DFT results

| Formula | Symmetry | System | Method | Remark | Result |
|---|---|---|---|---|---|
| gaseous IrCp(cod) | - | name: (1,5-cyclooctadiene)(cyclopentadienyl)iridium | ωB97M-V//ωB97X-D3(BJ) | - | change in the cation's energy on relaxing from the neutral's geometry -0.57 eV |
| Zr₅GeSb₃ | P6₃/mcm | geometry optimized at the r²SCAN level | r2SCAN+SOC | - | mean Fermi velocity 3.75 ×10⁵ m/s |
| TiN(111) terminated by a full O overlayer where the next N plane would sit, with one H per three O | - | pyridine adsorbed, A = 0.93 nm², P = 10 Pa | transition-state theory on optB88-vdW//r2SCAN+rVV10 | not checked against measurements | log10 of the equilibrium fractional coverage by the intact molecule, ignoring reactions (250 °C) -4.1 |
| wurtzite Al₀.₇₅Sc₀.₂₅N containing 16.7 at.% yttrium relative to total cations | - | stress-free, Al₂₈Sc₁₂Y₈N₄₈ SQS supercell, one configuration | r2SCAN+rVV10 | - | effective coordination number of N 3.6; mean bond length of N 1.972 Å |